{"compound": "a-InGaZnO4 (cooling rate 3 K/ps)", "system": "O atom (bonded to 2 In and 1 Ga at 1.83 to 2.20 Å), defect-free, quenched sample 1", "method": "r2SCAN with semicore states", "remark": "such values missed their lab check; a learned potential made the glass", "quadrupole coupling C_Q of ¹⁷O [MHz]": -5.06}